Simulation summary

When Y2CrCo3 in R-3m is calculated with PBEsol (remark: the magnetic order is undecided), the magnetization M is 0.0 Bohr magnetons per atom. We ran r2SCAN+rVV10 on MgAuInS2 in C2/m and found that its magnetization M is 0.0 Bohr magnetons per atom. We ran r2SCAN on MoMn5C3 in Cm (remark: the magnetic order is undecided) and found that its magnetization M is 1.4 Bohr magnetons per atom. When HfGe4Bi5 in Pca21 is calculated with r2SCAN+rVV10, the magnetization M is 0.0 Bohr magnetons per atom. When TiSnO4 in P-421m is calculated with r2SCAN+rVV10, the magnetization M is 0.0 Bohr magnetons per atom. We ran r2SCAN+rVV10 on Mn4Rh3Pt in I4/mmm and found that its magnetization M is 0.0 Bohr magnetons per atom. When Ge2SiO6 in Ibam is calculated with HSE06, the magnetization M is 0.0 Bohr magnetons per atom. We ran r2SCAN on MnFe3N4 in I-42m (remark: the magnetic order is undecided) and found that its magnetization M is 0.1 Bohr magnetons per atom.